Task: estimate the r2SCAN result for ZnTe (zinc telluride) in F-43m (under [111] uniaxial tensile stress).
Answer: distance between the Zn-Te neighbours that the load stretches most (at 12.5% tensile strain) 2.934 Å, distance between the Zn-Te neighbours that the load stretches most (at 13.5% tensile strain) 2.985 Å, distance between the Zn-Te neighbours that the load stretches most (at 15% tensile strain) 3.057 Å and distance between the Zn-Te neighbours that the load stretches most (at 17.5% tensile strain) 3.237 Å